{"formula": "amorphous InGaZnO₄", "case": "O atom (bonded to 2 In and 2 Ga; 3.30 Å from the defect) at an O vacancy holding one H (charge +1; as H on metal; the missing O was bonded to 1 In, 1 Ga and 2 Zn; nearest metals Ga at 2.0 Å, Zn at 2.2 Å, Zn at 2.4 Å, In at 3.0 Å and Ga at 3.1 Å)", "xc": "HSE06 on r2SCAN geometries", "remark": "such values missed their lab check; a learned potential made the glass; the sign means little, as η is near 1", "C_Q(¹⁷O) [MHz]": 3.24}